formula, system, theory, remark, Q_Bader of N (ground state) [e], Bader charge of N with the core hole (hole charge included) [e]
amorphous Si3N4 bearing 4.3 NH2 groups and 4.3 NH groups per square nanometer, "surface N atom (bonded to 2 H and Si, and to In of the adsorbate; donating an H bond to N; 0.1 Å above the adsorbate-free surface's top heavy atom) beside reacted InMe3 (split into C2H6In (on N) and CH3 (on Si)), adsorbed at an areal density of 0.86/nm²", r2SCAN on r2SCAN+rVV10 geometries, "one small patch, and a learned potential made the glass; the surface is metastable, as it has a lower form; other products may be lower", -1.56, -1.42